According to B3LYP-D4/C-PCM with 12 explicit outer waters, aqueous [Sb(C2H3O2)2(OH)(H2O)] (seesaw, singlet, ligand bound by 2 carboxyl O; ligand, in any protonation state: acetate) has an average Sb–O(carboxyl) bond length of 2.147 angstrom, a mean Sb–OH bond distance of 2.002 angstrom, an average Sb–O distance to the coordinated water molecules of 2.404 angstrom, a number of hydrogen bonds donated to outer-sphere water molecules of 3 and a n_HB accepted from outer-shell waters of 5.